DFT results

LiRhSn4 [I4/mcm], ion: Li, by: vacancy by the learned potential PET-MAD (on structures that it relaxed and DFT didn't) → lithium vacancy migration energy Em (machine-learning interatomic potential) 1.13 eV
ZrCu2P2 [P-3m1, No. 164] by r2SCAN meta-GGA → heat of formation -0.78 eV atom⁻¹
TlBa2NbO6 [Fm-3m, No. 225] by DFT (PBE) → ρ 7.21 g/cm³, formation energy with respect to competing phases 6 meV atom⁻¹, atomization energy per atom 5.48 eV atom⁻¹
GdB12 [Fm-3m, No. 225] by r2SCAN meta-GGA → average volume per atom 8.1 Å^3/atom